[BLYP] chalcopyrite cadmium tin diarsenide: bulk modulus = 39 GPa
[HSE06] L12 trinickel silicide: elastic constant C33 = 318 GPa, elastic constant C44 = 160 GPa, elastic constant C66 = 160 GPa